Calculated properties

Q: What does PBE give for RuCoSi4 (R-3m, No. 166)?
A: The volume is 14.0 Å³/atom.

Task: estimate the PBE result for LaLuY2O6 (P3m1, No. 156) (-1.5% biaxial strain in the (0001) plane).
Answer: volume 13.9 Å³/atom